Simulation summary

Task: estimate the r2SCAN result for an O atom (bonded to 1 In, 2 Ga and 1 Zn; 2.88 Å from the defect) at an O vacancy holding one H (charge +1; as H on metal; the missing O was bonded to 1 In, 1 Ga and 1 Zn; nearest metals Zn at 2.0 Å, Ga at 2.0 Å, In at 2.5 Å, Ga at 2.7 Å and Ga at 3.1 Å) in amorphous InGaZnO4 (remark: not checked against measurements; a learned potential made the glass; without the cell's charged background, about 0.2 eV higher per unit of positive charge; with the core hole its sign may differ).
Answer: initial-state ΔBE(O 1s) vs. the O mean in the defect-free film -0.02 eV and O 1s binding energy shift without final-state effects, relative to the same atom in the absence of the defect 0.05 eV